First-principles data

With r2SCAN+rVV10, we obtain for a surface N atom (bonded to 3 Si, and to Hf of the adsorbate; 1.5 Å below the adsorbate-free surface's top heavy atom) beside intact adsorbed HfBr4 on Si3N4 (amorphous, 4.3 NH2 + 4.3 NH per nm²) (θ = 0.86 nm⁻²) (remark: one small patch, and a learned potential made the glass; the surface is metastable, as it has a lower form; at best metastable, as a reacted form is lower) a smallest bond length d(N–Si) of 1.80 Å, a longest N-Si bond distance of 1.86 Å and an interatomic distance of the N-Hf bond (substrate to adsorbate) of 2.32 Å.